DFT results

low-density a-InGaZnO4 (ρ = 4.75 g/cm³), In atom (bonded to 6 O; 3.09 Å from the defect) at interstitial H (charge +1; as a hydroxyl; nearest metals Zn at 2.3 Å, Zn at 2.4 Å, In at 2.6 Å, Zn at 2.7 Å and Ga at 2.9 Å) by LAK on r2SCAN geometries (remark: such values missed their lab check, which had only other elements; a learned potential made the glass) => quadrupole coupling C_Q of ¹¹⁵In 137 MHz